Within r2SCAN, an O atom (bonded to 1 In and 2 Ga; 2.96 Å from the defect) at interstitial H (charge -1; as a hydroxyl; nearest metals Ga at 2.2 Å, Ga at 2.3 Å, In at 2.7 Å, Ga at 3.3 Å and Ga at 3.6 Å) in amorphous In-Ga-O with In:Ga = 1:5 (remark: such values missed their lab check; a learned potential made the glass; the structure isn't a minimum in HSE06; it may ionize in a larger cell; metals trap two of the electrons, and in HSE06 such forms are almost never as stable as charge +1) is found to have a quadrupole coupling C_Q of ¹⁷O of 5.59 MHz and a field-gradient asymmetry η of 0.47.